We ran PBEsol on LiNa2CuS2 (P-6m2) and found that its crystallographic density D_x is 2.874 g/cm³, its average nearest-neighbor distance is 2.507 Å, its lattice parameter a is 3.942 Å, its unit-cell edge length c is 7.752 Å and its mean distance between the sulfur site and the 3 closest atoms is 2.276 Å.
When Hg6S5Se (P-3m1) is calculated with PBEsol, the crystallographic density D_x is 9.598 g/cm³, the average nearest-neighbor distance is 2.736 Å, the lattice parameter a is 3.884 Å, the unit-cell edge length c is 19.10 Å and the mean distance between the mercury site and the 6 closest atoms is 2.751 Å.
When Zn2SSe (P3m1) (uniaxial [11-20] strain of +1%) is calculated with Stillinger-Weber (force field), the V/N is 22 Å^3/atom.
When Sb (R-3m) (started as P21/m) is calculated with r²SCAN+SOC (remark: doubtful: it includes the strain energy of another functional's geometry), the E − E(Pm-3m) is 7.93 meV atom⁻¹.
We ran PBEsol on V5B2Si (I4/mcm) and found that its N(E) within ~0.4 eV of E_F is 0.469 states/eV per atom.
We ran PBE+D3(BJ) on AlB3P4 (P-6m2) (remark: doubtful) and found that its unit-cell edge length c is 13.79 Å.
When CaH2O2 (P-3m1) (-1.5% isotropic strain within the (0001) plane) is calculated with PET-OMat-S+D3(BJ) (machine-learned potential), the E_strained − E_unstrained is 1.928 meV atom⁻¹ and the avg. in-plane stress (+ = tension) is -2.005 GPa.
When Ti4Si3Ge (P2/m) (-1% isotropic strain within the (100) plane) is calculated with r²SCAN, the N(E) within ~0.2 eV of E_F is 0.509 states/eV per atom, the E_strained − E_unstrained is 2.892 meV atom⁻¹ and the avg. in-plane stress (+ = tension) is -2.854 GPa.
When YAl5N6 (P-3m1) (at a pressure of 4 GPa) is calculated with PET-MAD-S 1.6 (machine-learned potential), the V/N is 9 Å^3/atom.
When a sheet of MnI2 is calculated with PBEsol (remark: not the ground state), the formation energy is -0.6 eV/atom.
We ran optB86b-vdW on CrB4 (Immm) (biaxially strained by +3% in the (010) plane, cell otherwise fixed) and found that its theoretical bandgap is 0.0 eV.
We ran LDA on PbSi7C8 (P3m1) (at a pressure of 12 GPa) and found that its V/N is 10 Å^3/atom.
We ran mBJ on AgCuHgI4 (P222) and found that its theoretical bandgap is 0.9 eV.
When Ge2STe (Pm) is calculated with PET-OMat-S (machine-learned potential), the V/N is 27 Å^3/atom.
When FeCo2Pd (P4mm) is calculated with WC, the theoretical bandgap is 0.0 eV.
When tetragonal BaTiO3 (uniaxial [001] strain of -0.5%) is calculated with HSE06, the theoretical bandgap is 3.3 eV. As measured, unstrained BaTiO3 (P4mm) has a band gap of 3.25 eV.